DD-PBE0 on HSE06 geometries run on α-aluminum oxide (R-3c), N–N complex (N_O–N_O), charge +1, spin 1/2, about C1 symmetry, nucleus: Al with 5 O at 1.84 to 1.99 Å and 1 N at 1.93 Å, 1.93 Å from the atom with the most spin (remark: the isotropic part lacks core polarization) finished: ²⁷Al Fermi contact coupling A_iso = -14.3 MHz, ²⁷Al dipolar hyperfine coupling b (A∥ = a_iso + 2b) = 1.47 MHz
DFT-HSE06 run on wurtzite AlN (P63mc), interstitial N, charge +1, spin 1, about Cs symmetry, nucleus: Al with 4 N at 1.90 to 1.91 Å, 2.77 Å from the atom with the most spin (remark: the isotropic part lacks core polarization) finished: ²⁷Al Fermi contact coupling A_iso = -2.29 MHz, ²⁷Al dipolar hyperfine coupling b (A∥ = a_iso + 2b) = 0.55 MHz